According to r2SCAN, Sr2Pd6In [C2/m] has a D(EF) of 0.32 per eV per atom. According to r2SCAN, MgCu2P2 [P-3m1] has a D(EF) of 0.46 per eV per atom. According to r2SCAN, Ca2Pt4AgSb3 [P-4m2] has a D(EF) of 0.38 per eV per atom. According to r2SCAN, Mg2AgAu9 [P4/mmm] has a D(EF) of 0.28 per eV per atom.